Computed values

At the r2SCAN meta-GGA level, Ta on Hf's site in HfZrO4 (Pc) (net spin 2 μB at charge -1 and 1 μB at charge -2) (remark: one charge is never the lowest (negative U)) shows a configuration-coordinate difference ΔQ between the q = -1 and q = -2 equilibrium geometries of 8.52 amu^½ Å and a largest shift in atomic position between the relaxed -1 and -2 charge states of 0.55 angstrom.

At the LAK on r2SCAN geometries level, an O atom (bonded to 3 In; 3.78 Å from the defect) at interstitial H (charge +1; as a hydroxyl; nearest metals In at 2.4 Å, In at 2.6 Å, Zn at 2.8 Å, In at 2.8 Å and In at 2.8 Å) in amorphous ternary oxide containing indium and zinc in a mole ratio of 5 to 1 (remark: such values missed their lab check; a learned potential made the glass) shows a ¹⁷O quadrupolar coupling constant C_Q of 4.85 MHz.